Simulation summary

[DFT-PBEsol] tetragonal Zr₂Ag (I4/mmm): mean density of states in a window of roughly ±0.2 eV centred on EF = 0.655 states/eV per atom, avg. Fermi velocity vF = 4.100 10⁵ m/s
[DFT-PBE] WC-type MoN, +1.5% biaxial strain in the (0001) plane: mean density of states in a window of roughly ±0.2 eV centred on EF = 0.576 states/eV per atom, avg. Fermi velocity vF = 5.930 10⁵ m/s, strain energy = 8.817 meV/atom, mean biaxial stress (tension positive) = 8.795 GPa
[DFT-PBE] In2GeS (R3m): mean density of states in a window of roughly ±0.2 eV centred on EF = 0.224 states/eV per atom, avg. Fermi velocity vF = 3.739 10⁵ m/s
[DFT-r2SCAN] tetragonal InAg₆Si (P4/mmm), +1% biaxial strain in the (001) plane: mean density of states in a window of roughly ±0.2 eV centred on EF = 0.291 states/eV per atom, strain energy = 0.539 meV/atom, mean biaxial stress (tension positive) = 0.730 GPa
[MS2] tetragonal Ga₂CoMn (P4/mmm): mean density of states in a window of roughly ±0.2 eV centred on EF = 0.377 states/eV per atom, avg. Fermi velocity vF = 4.841 10⁵ m/s, spin polarization P close to the Fermi level = -10.68 %, largest atomic spin magnetic moment = 2.390 μ_B
[DFT-PBE] tetragonal InBSb₂ (P4̄m2), -1.5% uniaxial strain along [001] (remark: doubtful): mean density of states in a window of roughly ±0.2 eV centred on EF = 0.086 states/eV per atom
[DFT-r2SCAN] HfSnS4 (Cmmm): mean density of states in a window of roughly ±0.2 eV centred on EF = 0.033 states/eV per atom
[PW91] tetragonal MnLaPS (P4/nmm), at 12 GPa: mean density of states in a window of roughly ±0.2 eV centred on EF = 0.437 states/eV per atom, spin polarization P close to the Fermi level = -2.68 %, largest atomic spin magnetic moment = 1.667 μ_B